crystal  case  functional  remark  result
unsupported (111) nanosheet comprising 5 cationic layers of orthorhombic Pca21-HfO2  P along c, 1 F⁻ adsorbed on the P+ surface and 1 F substituting for O on the P− surface per 45 Å²  r2SCAN+rVV10  not checked against measurements  deviation of the cation interplanar spacing d_1,2 from its bulk value (planes indexed from the surface with positive polarization charge) 0.1 %; deviation of the cation interplanar spacing d_2,3 from its bulk value (planes indexed from the surface with positive polarization charge) -0.1 %; deviation of the cation interplanar spacing d_3,4 from its bulk value (planes indexed from the surface with positive polarization charge) 0.2 %; deviation of the cation interplanar spacing d_4,5 from its bulk value (planes indexed from the surface with positive polarization charge) -0.4 %
freestanding (001)-oriented monoclinic Hf0.5Zr0.5O2 (P21/c) thin film with a thickness of 6 cation layers  Hf/Zr alternating plane by plane, εxx = εyy = -1.5%, unpassivated  r2SCAN+rVV10  this method missed its lab check  expansion (+) or contraction (−) of the 1–2 cation layer spacing relative to bulk (numbering starts at the face with the higher vacuum level) 1.5 %; expansion (+) or contraction (−) of the 2–3 cation layer spacing relative to bulk (numbering starts at the face with the higher vacuum level) 1.1 %; expansion (+) or contraction (−) of the 3–4 cation layer spacing relative to bulk (numbering starts at the face with the higher vacuum level) 1.0 %; expansion (+) or contraction (−) of the 4–5 cation layer spacing relative to bulk (numbering starts at the face with the higher vacuum level) 1.1 %; expansion (+) or contraction (−) of the 5–6 cation layer spacing relative to bulk (numbering starts at the face with the higher vacuum level) 1.3 %
unsupported (111) nanosheet comprising 5 cationic layers of orthorhombic Pca21-ZrO2  P along c, 1 F⁻ adsorbed on the P+ surface and 1 F substituting for O on the P− surface per 46 Å²  r2SCAN+rVV10  not checked against measurements  deviation of the cation interplanar spacing d_1,2 from its bulk value (planes indexed from the surface with positive polarization charge) 0.1 %; deviation of the cation interplanar spacing d_2,3 from its bulk value (planes indexed from the surface with positive polarization charge) -0.2 %; deviation of the cation interplanar spacing d_3,4 from its bulk value (planes indexed from the surface with positive polarization charge) 0.2 %; deviation of the cation interplanar spacing d_4,5 from its bulk value (planes indexed from the surface with positive polarization charge) -0.4 %